Computed values

amorphous Ga2O3, O atom (neighbours Ga at 1.82 Å (which has 4 O), Ga at 1.89 Å (4 O), Ga at 2.11 Å (5 O); 2.31 Å from the defect) at an O vacancy (charge +2; the missing O was bonded to 4 Ga; nearest metals Ga at 2.1 Å, Ga at 2.2 Å, Ga at 2.3 Å, Ga at 2.4 Å and Ga at 3.3 Å) by r2SCAN with half a core hole (remark: such values missed their lab check; a learned potential made the glass) → shift in the O K-edge absorption threshold with respect to the same atom without the defect -0.08 eV, O K-edge absorption centroid shift relative to the same atom without the defect -0.50 eV
gaseous H2O2⁺, doublet, cation of: hydrogen peroxide by ωB97X-D3(BJ) → harmonic frequency 1 of 6 (lowest to highest) 878 cm⁻¹, harmonic frequency 2 of 6 (lowest to highest) 1328 cm⁻¹, harmonic frequency 3 of 6 (lowest to highest) 1336 cm⁻¹, harmonic frequency 4 of 6 (lowest to highest) 1604 cm⁻¹, harmonic frequency 5 of 6 (lowest to highest) 3460 cm⁻¹, harmonic frequency 6 of 6 (lowest to highest) 3482 cm⁻¹
HfO2 (polar orthorhombic, Pca2_1) co-doped with La on 6.25% and Y on 6.25% of cation sites, with charge-compensating vacancies on 3.12% of the O sublattice, zero stress, single Hf28La2Y2O62 SQS, single domain, axis 1 ∥ long axis, axis 3 ∥ P (fluorite reference) by hybrid DFT (HSE06) (remark: not checked against measurements) → e33 -0.76 C m⁻², e31 -0.45 C m⁻², e32 -0.97 C m⁻², e15 -0.03 C m⁻², e24 0.72 C m⁻²
hydroxylated α-quartz SiO2(0001) (9.7 geminal silanols/nm²), ordered monolayer of the silanetriol C4H12O3Si (O-H* + R-Si(OH)3 → O-Si(OH)2R* + H2O, R = butyl), molecular coverage 3.25 nm⁻², 2 per periodic cell by r2SCAN+rVV10 on rev-vdW-DF2 geometries (remark: not checked against measurements; the silanes aren't cross-linked; includes a rearrangement of the surface) → SAM formation energy per molecule vs the unfunctionalized surface and gas-phase precursor (negative if exothermic) -0.73 eV
O vacancy near the interface of SiO2 on the polar faces of 4H-SiC, d = 5.0 Å into a-SiO2 from interface 1, 4H-SiC(0001) Si face / a-SiO2, 2 Si nearest neighbors by hybrid DFT (HSE06) (remark: one site in one model; a metastable level; this method missed its lab check; includes rebonding) → vertical charge transition level (charge +2 to +1) above the valence-band maximum of 4H-SiC 3.23 eV, reorganisation energy released in charge state +1 after vertical charge transition from +2 2.65 eV, 1D configuration coordinate offset ΔQ, charge states +2/+1 10.1 amu^½ Å
the aqueous cleavage of the Si-N bond of Si(NHSiH3)3-NH2 (a cluster model of silicon nitride) by HF with H3O⁺, 3 further explicit waters, etchant at 1 mol/L, its parts already together, associative path by ωB97M-V/SMD//B3LYP-D4 (remark: this method missed its lab check; ωB97M-V's Si-N barriers are far below those from measured etch rates) → maximum Gibbs energy rise from the reactants or any minimum to a later transition state at 25 °C 40.6 kJ mol⁻¹, log10 of the Eyring rate constant per bond (s⁻¹) at 25 °C and 1 M preassociated etchant 5.7
extra K atom in organosilicate glass (SiCOH) with one methyl group to each Si, +1 charge state, Fermi level at the middle of the gap, averaged over supercells using the most stable site in each by DFT (r2SCAN) (remark: not checked against measurements; the glass is a bond-switching model) → formation energy with μ_K = E(bulk K) -1.41 eV, solution energy (atomic K reference) -2.25 eV
Σ11 (77-1)/(-5-57)[1-10] asymmetric tilt grain boundary in diamond-cubic Si by hybrid DFT (HSE06) (remark: not checked against measurements; a lower structure may exist; may depend on the cell's size) → grain boundary energy 0.584 J/m²
*Al(Me-amd)I → *AlI + *Me-amd on CoAl(110) (Al/Co termination), Me-amd: N,N'-dimethylacetamidinate by harmonic transition-state theory on rev-vdW-DF2 (remark: this method missed its lab check on barriers; a bond is so stretched that an adsorbate may be little more than its pieces; the barrier may be far too high, as the path may not begin at the reactant's lowest pose) → log10 of the forward rate coefficient in s⁻¹ at 200 °C 0.0, log10 of the forward rate coefficient in s⁻¹ at 300 °C 1.7, log10 of the forward rate coefficient in s⁻¹ at 400 °C 2.9
Si_ad on Si-terminated Ta2Si(211) (CuAl2 type), outermost atoms shifted to the lowest-energy configuration found without enlarging the as-cut cell by DFT (r2SCAN) (remark: this method missed its lab check on pure metals' adatoms; this form of the face wouldn't be stable in equilibrium) → migration barrier parallel to [-111] 1.08 eV
an adatom of Bi on free-standing monolayer GaSe by r2SCAN+rVV10 (remark: such values missed their lab check) → transition level ε(2+/+) measured from the VBM -0.80 eV, transition level ε(2+/+) measured down from the CBM 3.39 eV, (+2/+1) charge transition level relative to the vacuum level -6.89 eV, transition level ε(+/0) measured from the VBM 0.86 eV, transition level ε(+/0) measured down from the CBM 1.73 eV, (+1/0) charge transition level relative to the vacuum level -5.22 eV
bare a-InGaZnO4, surface In atom (bonded to 3 O, and to C of the adsorbate; 0.5 Å below the adsorbate-free surface's top heavy atom) beside reacted ZnMe2 (split into CH3Zn (on O) and CH3 (on In)), adsorbate coverage of 0.86 per nm² by HSE06 ΔSCF on r2SCAN+rVV10 geometries (remark: its lab check passed, but had no case like this; one small patch, and a learned potential made the glass; its calibration, in a metal, may not carry over; other products may be lower) → In 3d5/2 core ionization energy (relative to the vacuum level of the surface with no adsorbate, calibrated using one experimental peak) 450.30 eV
TiN [Fm-3m, no. 225], tensile loading in the [111] direction, uniaxial stress state by DFT (r2SCAN) (remark: past the first instability in r2SCAN) → transverse strain ε_[1-10] under an applied tensile strain of 47.5% -4.5 %
reactant complex of the gas-phase ligand exchange Cu(acac)2 + BH3 → CuH(acac) + BH2OC(CH3)(CHC(CH3)(O)), doublet; acac: acetylacetonate by ωB97X-D3(BJ) → distance between the Cu and O atoms whose bond is broken in the reaction 2.00 Å, Cu-O MBO (bond broken on reaction) 0.96, distance between the B and H atoms whose bond is broken in the reaction 1.24 Å, B-H MBO (bond broken on reaction) 0.87, separation of the copper and hydrogen atoms between which the reaction forms a bond 2.10 Å, Mayer bond index of the Cu-H bond that the reaction creates 0.11
Cu(111) slab with a single Zn-for-Cu substitution at 4.1 Å depth by RPBE on rescaled rev-vdW-DF2 geometries (remark: the same calculation in rev-vdW-DF2 missed its lab check on pure metals) → energy to replace one copper atom with zinc using the elemental solids as reservoirs -0.21 eV
tetragonal (P42/nmc) ZrO2 with La on 6.25% of the cation sites and Nb on 6.25% of the cation sites, stress-free, one quasi-random Zr28La2Nb2O64 cell by DFT (r2SCAN) (remark: the same calculation in r2SCAN+rVV10 missed its lab check) → average clamped static dielectric constant 48.8, lowest eigenvalue of the clamped static dielectric tensor 21.0, second-largest principal static permittivity at constant strain 60.2, ε_max^S (static, largest principal value) 65.4